{"compound": "orthorhombic Br1 Cl3 Cs2 F2 Ge1", "space_group": "Fmm2", "method": "PET-MAD-S 1.6 (machine-learned potential)", "remark": "doubtful: the cell and its end members may not have kept one structure", "enthalpy of mixing ΔH_mix from the I4/mmm end members Cs2GeF2Cl4 and Cs2GeF2Br4 [meV atom⁻¹]": 1.698}